Simulation summary

Formula  Space group  Method  Result
Mg2PtO4  Imma  r2SCAN  binding energy per atom relative to free atoms (SOC included) 4.86 eV per atom
RaRuF6  R-3m  r2SCAN  electric field gradient V_zz at F 13.3 ×10²¹ V/m²; η_Q(F) 0.08
Co2FeHf8  No. 12  r2SCAN  mean Hf Bader volume 17.7 Å3; mean Fe Bader volume 23.2 Å3; mean Co Bader volume 21.0 Å3
Sn3AgCa  No. 8  r2SCAN  L* value 81; color coordinate a* 2; yellowness (b*) -4; chroma in the CIE L*a*b* colour space 5